Calculated properties

crystal & space group & case & method & remark & result & experiment \\
\hline
Ta5Mo & No. 123 & neutral C interstitial defect (C_i), supercell of 24 atoms & HSE06 & - & average DOS within approximately ±0.4 eV of the Fermi level 0.773 states/eV per atom & - \\
Hf3Ta3ZrV2 & No. 146 & - & LDA & - & average DOS within approximately ±0.4 eV of the Fermi level 1.309 states/eV per atom & - \\
D0c Pt3Al & - & Pb on the Pt site (PbPt) (site 1 of 2), 1/24 substitution & PET-OMat-S (machine-learned potential) & - & substitution energy E_sub 1.59 eV & - \\
B2Al8P2SbAs7 & No. 6 & - & HSE06 & doubtful: it includes the strain energy of another functional's geometry & formation enthalpy -0.34 eV atom⁻¹ & - \\
V4AlC2P & No. 187 & N on the C site (N_C), 1/8 substitution & HSE12s & - & average DOS within approximately ±0.4 eV of the Fermi level 0.339 states/eV per atom & - \\
(010) Bi3AsTe3 surface & No. 11 & 10.8 Å thick layer & BLYP & - & WF 4.24 eV & - \\
alpha-AgGaO2 & - & Cr on the Ga site (CrGa), 25% Cr substitution & r2SCAN+SOC & - & M_tot per cell 2.999 μ_B; largest single-site spin moment (m_max) 2.872 μ_B; max. abs. orbital moment on a single atom 0.023 μ_B & - \\
Zn3GaO4 & No. 121 & - & r²SCAN & - & cell parameter a 4.598 Å; lattice constant c 9.179 Å & - \\
WGa4 & No. 229 & neutral Ga vacancy (VGa), supercell size: 40 atoms, chemical potential limit: W-rich & r²SCAN & - & ΔE_f 3.60 eV & - \\
Sr2SnO4 & No. 138 & Y on the Sr site (YSr), 1/8 substitution & r2SCAN+D3(BJ) & - & substitution energy E_sub 0.40 eV & - \\
Ni2Si & P4/nmm & (100) surface, 8.5 Å film & r²SCAN & - & WF 4.82 eV & Ni2Si (Pnma): work function 4.94 eV \\
HfTi2Se & No. 63 & - & MS-PBEl & - & average DOS within approximately ±0.2 eV of the Fermi level 0.671 states/eV per atom & - \\
ZrVO4 & No. 12 & neutral O vacancy (Vac_O) (site 1 of 4), supercell of 36 atoms & HSE06 & - & calculated largest energy gap near the Fermi level 2.116 eV; calculated gap between the highest occupied and lowest unoccupied levels 2.116 eV; M_tot per cell 8 μ_B; largest single-site spin moment (m_max) 1.548 μ_B & - \\
SnPt2SSe5 & No. 8 & - & optB88-vdW & doubtful: it includes the strain energy of another functional's geometry & formation enthalpy -0.36 eV atom⁻¹ & - \\
La2TiRh4Si3 & No. 21 & Al on the Si site (AlSi) (5-fold site), 1/9 substitution & r²SCAN & - & average DOS within approximately ±0.4 eV of the Fermi level 0.651 states/eV per atom & - \\
(001) NdTeCl surface & No. 129 & 8.0 Å thick layer & PBEsol & - & WF 5.61 eV & - \\